| compound | system | method | nearest Rh neighbour distance from the Ni solute [angstrom] | q_Bader of the Ni solute [e] | μ_Hirshfeld(Ni solute) [μB] | volume of the Voronoi polyhedron around the Ni solute [Å3] |
|---|---|---|---|---|---|---|
| Ni at a Σ = 5 (001) twist boundary in fcc Rh | optimal segregation site, A = 0.72 nm² per solute atom | r2SCAN meta-GGA | 2.62 | 0.23 | 0.68 | 13.1 |